rev-vdW-DF2 gives the band of the bend of CH bonded to two C and Mo (mixed with the C-C stretch of CH bonded to two C and Mo; the higher in wavenumber of 2 such; one mode per cell) at the reacting site before the step C5H5* + H* → CpH (earlier: CpH dissociates at a bond to H) on clean Mo(110) surface (1.1 nm² supercell) (remark: such values missed their lab check in r2SCAN+rVV10) a vibrational frequency in the harmonic approximation of 1318 cm⁻¹.
RPBE gives Zr/Ir(111) (single adatom, B step, triangular microfacet) a relative energy of the lower-edge step site (terrace = 0) of -0.770 eV.
B3LYP-D4/C-PCM with no outer waters gives [Fe(C3H2O4)2(H2O)2]²⁻(aq) (octahedral, quintet, ligand bound by 4 carboxyl O; ligand, in any protonation state: malonate) a highest harmonic frequency of 3836 cm⁻¹.
r2SCAN+rVV10//rev-vdW-DF2 gives the MoOCl4* + SiCl3* → MoOCl3* + SiCl4* step on the (110) surface of Mo5Si3 with Si termination (remark: the same calculation in rev-vdW-DF2 missed its lab check; the barrier may be too low, as DFT didn't follow the whole path; a much lower path may exist) an activation barrier with respect to the separately adsorbed reactants of 1.48 eV.
PBEsol on HSE06 geometries predicts that C on O's site next to Mg on Zr's site in monoclinic ZrO2 in P21/c (charge +1, spin 1/2, on the O site with 3 Zr at a mean 2.09 Å, about C1 symmetry, nucleus: Zr with 7 O at 2.05 to 2.30 Å, 3.0 Å from the atom with the most spin) (remark: this charge is never the stable one; the isotropic part is numerically unsure by about 3 MHz; the isotropic part lacks core polarization) has an a_iso(⁹¹Zr) of -26.7 MHz.
r2SCAN+rVV10//rev-vdW-DF2 gives the surface step Al(CH3CH(CH2)CH3)3(a) → Al(CH3CH(CH2)CH3)2(a) + CH3CH(CH2)CH3(a) over the Al-terminated (10-11) surface of Ni2Al3 (remark: the same calculation in rev-vdW-DF2 missed its lab check) an energy barrier for the surface reaction from the adsorbed initial state of 0.06 eV and an apparent activation energy relative to the gas-phase reactant of -1.53 eV.
HSE06 predicts that a near-interface Ga vacancy with 3 added H in an amorphous SiO2/amorphous InGaZnO4 stack (2.6 Å from interface 1 on the amorphous InGaZnO4 side) (remark: one site in one model; shallow levels aren't counted; the passivant doesn't stay bonded at the defect; includes a wider rearrangement of the stack) has a stable charge state at the VBM of amorphous InGaZnO4 of 6 e and a q(EF = E_CBM), a-InGaZnO4 of 0.00 e.
HSE06-D3(BJ)//r2SCAN+rVV10 with a ωB97M-V cluster correction predicts that the etch step (*Si)3Si• + C2F6(g) → (*Si)3SiF + CF3(CF2)(g) (the dangling bond taking F from C2F6) on Si(111), with one H on each top Si atom (1.15 nm² cell) (remark: not checked against measurements) has an adsorption energy E_ads before reaction (negative = exothermic) of -0.15 eV, a ΔE (separated reactants → separated products) of -0.42 eV, an energy change on forming the adsorbed products from the separated reactants of -0.63 eV and a desorption energy of the gas-phase product of 0.21 eV.
HSE06 predicts that a pair made of a Cd substitutional on Ga and F in an interstitial position in hexagonal GaN (charge -1, spin 1/2, about C1 symmetry, nucleus: F with 3 Ga at 1.99 to 2.17 Å, 1 N at 2.24 Å and 1 Cd at 2.37 Å, part of the defect, 2.24 Å from the atom with the most spin) has a ∫(ρ↑ − ρ↓) dV over the atom's Voronoi cell of 0.044 electrons, a s contribution to the site's PAW-sphere spin magnetisation of 0.001 electrons and a p contribution to the site's PAW-sphere spin magnetisation of 0.042 electrons.
PBEsol ΔSCF on r2SCAN+rVV10 geometries predicts that an O atom (in ClOV; bonded to V; accepting an H bond from O) of the adsorbed product of the step O-H* + O-VOCl2* → (O)2VOCl* + HCl (earlier: VOCl3 binds at O-H and loses Cl as HCl) on amorphous SiO2 surface with OH at an areal density of 4.1 nm⁻² (adsorbate coverage of 0.69 per nm²) (remark: not checked against measurements; one small patch, and a learned potential made the glass; the surface is metastable, as it has a lower form; the product may have lower forms) has an O 1s binding energy shift relative to O bonded to V in gas-phase VOCl3 of -0.94 eV.
PBE0-D3(BJ)/SMD//B3LYP-D4 gives Ge-O bond breaking in the cluster Ge(GeH3)3-OGeH3, modelling the native oxide of germanium, by HCl in aqueous solution (with 3 extra water molecules treated explicitly, 1 mol L⁻¹ preassembled etchant, via an associative pathway) (remark: this method missed its lab check) a relative Gibbs energy of the pre-reactive complex (25 °C, separated reactants as zero) of 1.9 kJ mol⁻¹, a ΔG(separated reactants → intermediate adduct) at 25 °C of -1.6 kJ mol⁻¹ and a ΔGPC relative to isolated reactants (T = 25 °C) of -7.7 kJ mol⁻¹.
ωB97M-V//ωB97X-D3(BJ) predicts that the association complex formed by Pt(CH2CHCH2)2 and BH3 in the gas phase before they exchange ligands to yield PtH(CH2CHCH2) and BH2CH2CHCH2 (spin multiplicity 1) (remark: not checked against measurements) has a 298 K enthalpy referenced to the isolated reactants of -41.1 kJ mol⁻¹.
HSE06 gives a pair made of an Al substitutional on Ge and a Hf substitutional on Ge in quartz-type GeO2 (charge 0, spin 1/2, about C1 symmetry, nucleus: Ge with 4 O at 1.73 to 1.75 Å, 3.62 Å from the atom with the most spin) (remark: HSE06, which gave the structure, may spread the hole too far) a ∫(ρ↑ − ρ↓) dV over the atom's Voronoi cell of -0.002 electrons, a s contribution to the site's PAW-sphere spin magnetisation of -0.002 electrons, a p contribution to the site's PAW-sphere spin magnetisation of -0.004 electrons and a d-orbital spin population in the atom's PAW sphere of 0.003 electrons.
transition-state theory on ωB97M-V//r2SCAN+rVV10 predicts that the ligand transfer F* + HI → I* + HF, which hands I to a top Hf atom (originally bonded to 6 F) on amorphous HfF4 (1.39 nm² cell) (remark: r2SCAN+rVV10 missed its lab check on barriers; one site of one small amorphous model; the products lie above the transition state) has a lg(r/s⁻¹) per free surface site at 150 °C, starting from the gas at a pressure of 1 Torr of -1.0, a lg(r/s⁻¹) per free surface site at 250 °C, starting from the gas at a pressure of 1 Torr of -0.4, a lg(r/s⁻¹) per free surface site at 350 °C, starting from the gas at a pressure of 1 Torr of 0.0, a log10 of the surface reaction rate constant in s⁻¹ at 150 °C, from the adsorbed state of 4.8, a log10 of the surface reaction rate constant in s⁻¹ at 250 °C, from the adsorbed state of 6.3 and a log10 of the surface reaction rate constant in s⁻¹ at 350 °C, from the adsorbed state of 7.3.
ωB97M-V//ωB97X-D3(BJ) predicts that the gas-phase dissociation Hf(NMe2)3(OH)⁺ → Hf(NMe2)2(OH) + NMe2⁺ (rearranged) (remark: not checked against measurements) has a ΔE_diss(0 K) of 2.79 eV.
r2SCAN ΔSCF on r2SCAN+rVV10 geometries gives a C atom (in C12H29N3Ta; bonded to 3 H and C; one of 7 alike) of the adsorbed product of the step O-H* + Ta(NtBu)(NEt2)3 → O-Ta(NtBu)(NEt2)2* + HNEt2 on hydroxylated m-HfO2(001) slab with 7.6 bridge-bonded OH per nm² of surface (adsorbate coverage of 0.95 per nm²) (remark: its lab check passed, but had no case like this; the product may have lower forms) a BE(C 1s) relative to E_vac of the surface prior to adsorption (single-line experimental calibration) of 289.55 eV.
LAK on r2SCAN geometries gives an O atom (bonded to 2 In and 2 Zn at 1.93 to 2.25 Å) in non-crystalline In–Ga–Zn oxide with [In]:[Ga]:[Zn] = 2:1:2 (sample 6, generated by quenching, no defect introduced) (remark: such values missed their lab check; a learned potential made the glass) a ¹⁷O QCC (C_Q) of 1.96 MHz.
a mean-field microkinetic model on r2SCAN+rVV10//rev-vdW-DF2 (worse than guessing on published processes) predicts that Ru thermal ALD on Ru(0001) with Ru(CO)5 as the precursor and CH3CH2OH as the co-reactant (doses: 10 Pa for 2 s then 100 Pa for 10 s, with 5 s purges) (remark: this model missed its lab check; the model has no sink for the precursor's carbon, so any that stays limits growth; unlimited, CVD-like growth from an endless supply of gas) has a net Ru loading per cycle at T = 100 °C of 0.16 atoms/nm².
rev-vdW-DF2 with HSE06 band edges predicts that interstitial O in YAl3N4 in Cm (an ordered alloy, with the pure elements as reservoirs) (remark: a lower state may be missing; not checked against measurements) has an energy of defect formation with the Fermi level at the gap centre of -1.19 eV and a defect charge state q (EF at midgap) of 0.00 e.
rev-vdW-DF2 predicts that the reaction HCOOH* → HCOO* + H* on Rh(111) precovered with 1.3 hfac per nm² (1.57 nm² cell, hfac: hexafluoroacetylacetonate) (remark: not checked against measurements) has a reaction energy relative to isolated adsorbed species, without coadsorbate interactions of -0.58 eV.
HSE06 on r2SCAN geometries gives O on Sb's site at the Ga core of the 90° Shockley partial in GaSb in F-43m (Burgers vector 1/6⟨112⟩, line along ⟨110⟩, glide plane (111), core structure: glide set, with the double-period reconstruction, one defect per 17.3 Å of line) (remark: not checked against measurements; an electronic state is unsure) a most stable charge state at the dislocation core with the Fermi level at mid-gap of 1 e, a most stable charge state in the bulk with the Fermi level at mid-gap of -1 e and a Fermi level above the bulk VBM at which the defect in the bulk changes between charge states +1 and -1 of 0.39 eV.
r2SCAN on HSE06 geometries gives a pair made of a Sc substitutional on Al and an Y substitutional on Al in wurtzite AlN in P63mc, hexagonal (charge -1, spin 1/2, about C1 symmetry, nucleus: Al with 4 N at 1.86 to 1.93 Å, 3.04 Å from the atom with the most spin) a quadrupole coupling constant CQ(²⁷Al) of -3.75 MHz and a ∫(ρ↑ − ρ↓) dV over the atom's Voronoi cell of 0.112 electrons.
PBEsol (partly with r2SCAN force constants) + T-matrix and Boltzmann transport gives a vanadium substitutional on C in 3C-SiC in F-43m, cubic (Q = +1 e, N_unpaired = 2, V shifted off the lattice site (quasi-interstitial with adjacent vacancy), free-carrier scattering omitted, N_defect = 1 x 10^20 cm^-3) (remark: the same calculation in r2SCAN missed its lab check on dopants that give free carriers; leaves out scattering by the defect's spin or reorientation; may not be converged in the phonon mesh; sensitive to a small gap between the defect's levels) a lattice thermal conductivity κL at room temperature in the mass-only approximation for defect scattering of 274 W m⁻¹ K⁻¹.
rev-vdW-DF2 gives 2-atom Ni cluster on clean Ge(100), p(2×2) asymmetric-dimer reconstruction (most stable structure found, including reactions with the surface) (remark: the same calculation in r2SCAN+rVV10 missed its lab check; an atom lies within the surface; the lowest form lies wholly beneath the top layer; it reacts with the surface, and a lower structure may well be missing) an energy per atom to break the cluster up completely into isolated adatoms on the surface of -0.30 eV.
PBEsol on r2SCAN geometries predicts that substitutional Ga on the Pd site in amorphous Pd80Si20 (averaged over the different sites) (remark: not checked against measurements; a learned potential made the glass; some hops end in hardly any well; only 1 site gave a value; sites were chosen for an easy hop of the host's atom) has an Em (hop into adjacent Pd vacancy) of 0.18 eV.
rev-vdW-DF2 gives a single Au adatom on monolayer MoSe2 (remark: the same calculation in r2SCAN+rVV10 missed its lab check on barriers) a hopping diffusion barrier E_hop along the lowest-barrier direction of 0.057 eV.
HSE06 on r2SCAN geometries predicts that cubic BN (F-43m) with C at 1.56% of the B positions and a dopant density of 1.3 × 10²¹ /cm³ (regular array of uncharged dopant atoms, r2SCAN-optimized cell of the undoped host, site point group 3m, spin-orbit effects omitted) (remark: not checked against measurements) has a calculated intrinsic band gap of the host material of 5.786 eV.
r2SCAN gives an O atom (bonded to 1 In, 1 Ga and 1 Zn; 3.71 Å from the defect) at an O vacancy (charge 0; the missing O was bonded to 1 Ga and 2 Zn; nearest metals Ga at 1.4 Å, Zn at 1.5 Å, Zn at 2.1 Å, Zn at 3.1 Å and In at 3.5 Å) in non-crystalline In–Ga–Zn oxide with [In]:[Ga]:[Zn] = 2:1:3 (remark: such values missed their lab check; a learned potential made the glass) a ¹⁷O QCC (C_Q) of 3.64 MHz and an EFG asymmetry parameter η of 0.32.
r2SCAN on r2SCAN+rVV10 geometries gives a surface Ga atom (bonded to 3 O, and to N of the adsorbate; 0.2 Å below the adsorbate-free surface's top heavy atom; one of 3 alike) beside intact adsorbed Hf(NMe2)4 on bare β-Ga2O3(010) (coverage 0.73 per nm²) (remark: the surface is metastable, as it has a lower form; partly dissociated, with a bond stretched by over 18%; a bond of the surface opens) a Q_Bader of Ga (ground state) of 1.82 e, a Bader atomic charge q(Ga) in the core-hole final state, hole charge counted of 2.15 e and a spread of initial-state Ga 2p3/2 binding-energy shifts over like sites (maximum minus minimum) of 0.40 eV.
ωB97X-D3(BJ) gives the protonolysis reaction Hf(OH)Cl3(g) + H2O(g) → Hf(OH)2Cl2(g) + HCl(g) a molar reaction entropy ΔrS at T = 298 K and p = 1 bar of 6.4 J/(mol K) and a reaction zero-point energy change ΔE_ZPE of -8.7 kJ mol⁻¹.
r2SCAN+rVV10 predicts that wurtzite ZnO with In on 12.5% of the cation sites and compensating vacancies on 6.25% of the cation sites (stress-free, one quasi-random Zn39In6O48 cell, uniform polarization reversal through the layered hexagonal structure) has an average anion displacement during polarization switching, measured against the cations of 0.988 Å and an effective charge of an anion over its travel of -1.99 e.
HSE06 gives Sb on Al's site in rhombohedral LaAlO3 in R-3c (in its lowest form at each charge) (remark: rough, as the host's stress is far from linear; not checked against measurements) a V_rel (q = 0) of 23.4 Å^3, a slope of the defect formation energy versus biaxial strain in the (001) plane (tensile positive) for charge state 0 of -653 meV/% and a ∂E_form/∂ε for [100] uniaxial loading with free lateral relaxation, tensile strain positive, charge 0 of -144 meV/%.